Simulation summary

r2SCAN+U+rVV10 run on MoHfMnO7 [P-3] finished: shear modulus μ = 42 GPa, modulus of elasticity = 105 GPa
DFT (r2SCAN) run on Sc6Tl2Sb3Te6 [P-31m] finished: bulk modulus B = 36 GPa
DFT (r2SCAN) run on Al5Ir3Li4 [Imm2] finished: magnetization M = 0.00 Bohr magnetons per atom
r2SCAN+rVV10 run on CsYTe2 [R-3m] finished: bulk modulus B = 31 GPa